Simulation summary

Q: What does rev-vdW-DF2 give for CCHCHCCO adsorbed on Pt(111)?
A: The nearest surface Pt distance from adsorbate C is 1.95 Å, the max. C-C bond length (adsorbate) is 1.47 Å, the carbon–hydrogen bond length in the adsorbate is 1.09 Å and the carbon–oxygen bond length in the adsorbate is 1.20 Å.